Within r²SCAN+rVV10, P42/nmc ZrO2(101) on monolayer WS2 (remark: it rests on a soft mode; an idealized interface; this method failed its lab check) is found to have an inverse interface capacitance with both electronic and lattice screening of 9.9 m²/F and an additional equivalent oxide thickness (EOT) including ionic relaxation of 3.4 Å.